DFT results

| Compound | Symmetry | Theory | Theoretical smallest direct band-gap energy Eg,dir [eV] |
|---|---|---|---|
| RbVOF3 | P4mm | r²SCAN+rVV10 | 2.16 |